First-principles data

a (11-20)-oriented trigonal In2GaPAs2 surface (P3m1) (film thickness 4.2 Å) was studied in r2SCAN, where its EA equals 3.55 eV. The (110) surface of AgSn2 (I4/mmm) (4.6 Å film) was studied in PBE, where its surface energy σ equals 0.34 J/m^2.